r²SCAN+rVV10 predicts that the band of the antisymmetric C-H stretch of CH3 bonded to Si (24 modes per cell) on alpha-cristobalite SiO2(101) with mixed OSiMe3/OH termination (2.4 and 2.4 groups/nm², respectively) (1.6 nm² cell) (remark: such values missed their lab check in r2SCAN+rVV10; one of several forms of this termination) has a harmonic wavenumber (intensity-weighted mean) of 3103 cm-1, an anharmonic wavenumber (Morse estimate) of 2976 cm-1 and a harmonic wavenumber with D in place of H of 2294 cm-1.

rev-vdW-DF2 gives the band of the bend of SiH bonded to three Si (the lower in wavenumber of 2 such; one mode per cell) at the reacting site after the step BH3(g) → BH2* + H* (at the two atoms of one dimer (bare Si and bare Si)) on bare Si(001) slab with the (2×1) reconstruction (2.4 nm² cell) (remark: the product may have lower forms) a harmonic wavenumber of 539 cm-1.